Calculated properties

Calculations on the reaction O-H* + SiCl4 → O-SiCl3* + HCl on amorphous HfO₂ with 6.7×10¹⁴ OH/cm² (1.19 nm² cell) with ωB97M-V//r²SCAN+rVV10 (remark: r2SCAN+rVV10 missed its lab check on barriers; a lower path may exist; an adduct forms first, over the path's highest saddle; one patch of a glass that a learned potential made; the saddle may be that of another motion) yield a surface reaction barrier starting from the adsorbed state of 0.83 eV, a transition-state energy (relative to the separated reactants, after an earlier step) of -0.70 eV and a transition-state energy of an earlier step on adsorption (relative to the separated reactants) of -0.18 eV.